Simulation summary

- a-InGaZnO₄, O atom (bonded to 1 Ga and 2 Zn; 3.72 Å from the defect) at interstitial H (charge -1; as a hydroxyl; nearest metals Zn at 2.4 Å, Ga at 2.5 Å, Ga at 2.7 Å, Zn at 2.9 Å and Zn at 2.9 Å): r2SCAN meta-GGA (remark: such values missed their lab check; a learned potential made the glass; it may ionize in a larger cell; metals trap two of the electrons, and in HSE06 such forms are almost never as stable as charge +1) nuclear quadrupole coupling constant C_Q of ¹⁷O 4.94 MHz, quadrupole asymmetry parameter η 0.38